Simulation summary

| formula | space group | case | method | remark | result | measured |
|---|---|---|---|---|---|---|
| BaWTeO5F2 | P21/c | Cl on O's site, site 4e at 0.27 0.74 0.77 | r2SCAN with HSE06 band edges | - | PL FWHM (300 K, hole capture, initial charge 0) 0.66 eV | - |
| Mn$_{0.5}$V$_{0.5}$B$_2$ | P6/mmm | random solid solution | r2SCAN | - | volume per atom 7.8 Å3/atom | - |
| lanthanum nickel aluminum sulfide (La$_3$NiAlS$_7$) | P6$_3$ | (11$\bar{2}$0)-oriented surface, terminated by half a plane of S, with half a plane of Ni$_2$Al$_2$S$_2$, half a plane of S and La beneath | r2SCAN | - | outward displacement of the outermost S atoms relative to the slab centre -0.62 Å | - |
| eta-W$_3$Fe$_3$N | - | (100)-oriented surface, terminated by half a plane of Fe$_2$N$_2$, with 2 Fe beneath | r2SCAN | - | local moment on the iron atoms nearest the surface 3.02 Bohr magnetons | - |
| half-Heusler TiPtGe | F$\bar{4}$3m | interstitial Ge diffusion, path: the easiest | r2SCAN on a learned potential's paths | - | migration barrier 1.09 eV | - |
| MgHg2CdTe4 | I-42m | Mg vacancy | HSE06 | further charges may be stable | (2+/0) level relative to the valence band maximum 0.26 eV; (2+/0) level's depth below the conduction band minimum 0.85 eV; (0/2-) level relative to the valence band maximum 0.57 eV; (0/2-) level's depth below the conduction band minimum 0.55 eV | - |
| CsTaB$_2$O$_6$ | Pmn2$_1$ | Ti on the Ta site, under the most favorable growth conditions for the defect | r2SCAN with HSE06 band edges | further charges may be stable | defect formation energy of the +1 charge state for E$_F$ at the valence band edge 0.58 eV; defect formation energy of the 0 charge state for E$_F$ at the valence band edge 1.75 eV; defect formation energy of the -1 charge state for E$_F$ at the valence band edge 3.12 eV; defect formation energy of the -2 charge state for E$_F$ at the valence band edge 8.10 eV | - |
| MgZnSe2 | Pmc21 | interstitial Se | r2SCAN+rVV10 with HSE06 band edges | further charges may be stable | (0/2-) level relative to the valence band maximum 2.72 eV; (0/2-) level's depth below the conduction band minimum 0.28 eV | - |
| barium zinc fluoride (BaZn$_2$F$_6$) | P$\bar{3}$1m | (10$\bar{1}$0)-oriented surface, terminated by half a plane of BaF$_2$, with Zn beneath | r2SCAN | - | calculated E$_g$(surface) 5.18 eV | - |
| barium phosphide (BaP$_3$) | C2/m | N on the P site, crystallographic position 8j, x/a = 0.08, y/b = 0.27, z/c = 0.71 | r2SCAN+rVV10 with HSE06 band edges | - | zero-phonon line (ZPL) for electron capture at q = +1 0.99 eV; lattice relaxation energy for electron capture by the +1 charge state 0.35 eV; mean phonon energy ħω for electron capture at q = +1 38 meV; Huang–Rhys factor (lower bound) for electron capture in the +1 charge state 9.1; classical NMP barrier (e⁻ capture, initial charge state +1) 0.30 eV; emission maximum assuming radiative electron capture by a center of charge +1 0.65 eV | - |
| B-Nb2O5 | C2/c | (111) surface, ending in O over O and O, from the bulk band edges | HSE06 | - | electron affinity 4.22 eV | Nb2O5 (phase not stated): electron affinity 4.25 eV |
| Sr$_6$YAl(BO$_3$)$_6$ | R$\bar{3}$ | electron self-trapping | r2SCAN | - | trapping energy 1.00 eV; depth of the level below the bottom of the conduction band 3.23 eV; lattice deformation energy 2.23 eV; activation energy for hopping 0.75 eV | - |
| Se$_2$S | C2 | O on the S site | r2SCAN+rVV10 with HSE06 band edges | - | PL FWHM (300 K, hole capture, initial charge -1) 0.47 eV | - |
| Rb$_3$NpO$_4$(OH)$_2$·H$_2$O | P2$_1$/c | (001)-oriented surface, Rb-terminated, with O beneath, from the bulk band edges | HSE06 | - | electron affinity 2.17 eV | - |
| β-BeO | - | interstitial Be, under the most favorable growth conditions for the defect | r2SCAN with HSE06 band edges | further charges may be stable | ΔH$_f$ (E$_F$ = E$_{VBM}$ + E$_g$/2) 3.50 eV | - |
| barium gold phosphide (BaAuP) | P6$_3$/mmc | (10$\bar{1}$2)-oriented surface, AuP-terminated, with 2 Ba beneath | r2SCAN+rVV10 | - | work function Φ 2.90 eV | - |
| spinel Mg$_2$GeO$_4$ | - | interstitial Mg | r2SCAN with HSE06 band edges | further charges may be stable | PL FWHM (300 K, hole capture, initial charge 0) 0.73 eV | - |
| ordered ZnTe$_{0.8}$S$_{0.2}$ | Imm2 | hole self-trapping | r2SCAN+rVV10 | no self-trapped carrier was found | trapping energy 0.00 eV | - |
| Sr$_3$B$_2$S$_6$ | C2/c | Li on the Sr site, Wyckoff 4e, fractional coordinates (0, 0.02, 0.25), defect formation energy minimized over allowed chemical potentials | r2SCAN with HSE06 band edges | - | defect formation energy of the +1 charge state for E$_F$ at the valence band edge 0.73 eV; defect formation energy of the 0 charge state for E$_F$ at the valence band edge 0.88 eV; defect formation energy of the -1 charge state for E$_F$ at the valence band edge 1.71 eV | - |
| rhombohedral DyOF | - | - | r2SCAN with HSE06 band edges | - | Fermi-level limit for hole doping measured upward from the top of the valence band 1.74 eV; E$_C$ − E$_F$ at the n-type dopability limit 1.01 eV | - |
| IrSn2 | Fm-3m | (110) surface, ending in IrSn2 over IrSn2 | r2SCAN | - | E$_{surf}$ 1.01 J/m2 | - |
| Zr$_3$NiIr$_2$GaAl$_2$ | Amm2 | (010)-oriented surface, terminated by half a plane of Al, with Ir beneath and, on the other side, terminated by half a plane of Al, with ZrNiGa beneath | r2SCAN | - | mean surface excess energy per unit area 2.13 J/m2; directionally averaged mean tensile surface stress f 1.3 N/m | - |
| intermetallic HoIrIn | P$\bar{6}$2m | (11$\bar{2}$1)-oriented surface, IrIn-terminated, with Ho beneath and, on the other side, terminated by 2 Ir, with 2 Ho beneath | r2SCAN | - | mean surface excess energy per unit area 1.22 J/m2; directionally averaged mean tensile surface stress f 1.3 N/m | - |
| CsCl-type RuSi | - | dilute Sc impurity | r2SCAN | it replaces Si; with a chemical potential of -1.3 eV for the replaced atom | enthalpy of dissolution of the solute from its elemental form -2.40 eV | - |